DFT results

Calculations on Y4C2BiS (No. 187) with r²SCAN yield a CIELAB lightness L* of 70, a CIELAB red-green coordinate a* of -2, a CIELAB b* of 4 and a CIELAB chroma of 4.
With r²SCAN, we obtain for BaPdGa (Pbcm) a CIELAB lightness L* of 81, a CIELAB red-green coordinate a* of -1, a CIELAB b* of 8 and a CIELAB chroma of 8.
Calculations on Nb4InC2Bi (No. 187) with r²SCAN yield a CIELAB lightness L* of 77, a CIELAB red-green coordinate a* of 1, a CIELAB b* of 1 and a CIELAB chroma of 1.
With r²SCAN, we obtain for Hf3Ni2Cu (No. 65) a CIELAB lightness L* of 72, a CIELAB red-green coordinate a* of 1, a CIELAB b* of 0.00 and a CIELAB chroma of 1.
Calculations on NiCu3 (No. 10) with r²SCAN yield a CIELAB lightness L* of 85, a CIELAB red-green coordinate a* of 0.00, a CIELAB b* of 5 and a CIELAB chroma of 5.
Calculations on BaSr2Al2Sn2 (Immm) with r²SCAN yield a CIELAB lightness L* of 72, a CIELAB red-green coordinate a* of 0.00, a CIELAB b* of -3 and a CIELAB chroma of 3.
With r²SCAN, we obtain for Th3Al2C2 (No. 139) a CIELAB lightness L* of 79, a CIELAB red-green coordinate a* of -1, a CIELAB b* of 6 and a CIELAB chroma of 6.
Calculations on Ag9In2Ga (No. 123) with r²SCAN yield a CIELAB lightness L* of 94, a CIELAB red-green coordinate a* of -4, a CIELAB b* of 13 and a CIELAB chroma of 14.
With r²SCAN, we obtain for Hf2TiCu4Si4 (No. 71) a CIELAB lightness L* of 76, a CIELAB red-green coordinate a* of 1, a CIELAB b* of 0.00 and a CIELAB chroma of 1.
Calculations on Sc2NiSe (No. 63) with r²SCAN yield a CIELAB lightness L* of 68, a CIELAB red-green coordinate a* of 1, a CIELAB b* of 2 and a CIELAB chroma of 2.
Calculations on BaRhGa (P4/nmm) with r2SCAN+rVV10 yield a CIELAB lightness L* of 74, a CIELAB red-green coordinate a* of 2, a CIELAB b* of -6 and a CIELAB chroma of 6.
Calculations on YMnRuSi2 (I-4m2) with r²SCAN yield a CIELAB lightness L* of 76, a CIELAB red-green coordinate a* of 3, a CIELAB b* of 6 and a CIELAB chroma of 6.
With r²SCAN, we obtain for Ti2NbB6 (No. 191) a CIELAB lightness L* of 78, a CIELAB red-green coordinate a* of -1, a CIELAB b* of 3 and a CIELAB chroma of 3.
Calculations on Y2Ru2Ge2C (C2/m) with r²SCAN yield a CIELAB lightness L* of 73, a CIELAB red-green coordinate a* of 0.00, a CIELAB b* of 2 and a CIELAB chroma of 2.
Calculations on Ba2PdCu (No. 160) with r2SCAN+rVV10 yield a CIELAB lightness L* of 69, a CIELAB red-green coordinate a* of 7, a CIELAB b* of -1 and a CIELAB chroma of 7.
With r²SCAN, we obtain for V4Ga2N (No. 141) a CIELAB lightness L* of 79, a CIELAB red-green coordinate a* of -1, a CIELAB b* of 6 and a CIELAB chroma of 6.
With r²SCAN, we obtain for La2AgAu3Sn4 (P-4m2) a CIELAB lightness L* of 79, a CIELAB red-green coordinate a* of 0.00, a CIELAB b* of 1 and a CIELAB chroma of 1.
With r²SCAN, we obtain for YSc2Rh4Zn (No. 166) a CIELAB lightness L* of 73, a CIELAB red-green coordinate a* of 5, a CIELAB b* of 6 and a CIELAB chroma of 7.
With r²SCAN, we obtain for ordered Mg2.5Zn2.5Pd (No. 71) a CIELAB lightness L* of 86, a CIELAB red-green coordinate a* of 4, a CIELAB b* of 1 and a CIELAB chroma of 4.
With r²SCAN, we obtain for Ba2PtIn (Amm2) a CIELAB lightness L* of 74, a CIELAB red-green coordinate a* of 1, a CIELAB b* of 7 and a CIELAB chroma of 7.
With r2SCAN+U, we obtain for Ba2NiOsO6 (Fm-3m) a CIELAB lightness L* of 54, a CIELAB red-green coordinate a* of 1, a CIELAB b* of -10 and a CIELAB chroma of 10.
With r²SCAN, we obtain for PaCrAl (C2/m) a CIELAB lightness L* of 80, a CIELAB red-green coordinate a* of -1, a CIELAB b* of 2 and a CIELAB chroma of 3.
With r2SCAN+rVV10, we obtain for Ba2SrPd4Sb3 (P-4m2) a CIELAB lightness L* of 68, a CIELAB red-green coordinate a* of 5, a CIELAB b* of 0.00 and a CIELAB chroma of 5.
With r²SCAN, we obtain for Ca2Ni3RhSb4 (No. 115) a CIELAB lightness L* of 72, a CIELAB red-green coordinate a* of 6, a CIELAB b* of 6 and a CIELAB chroma of 8.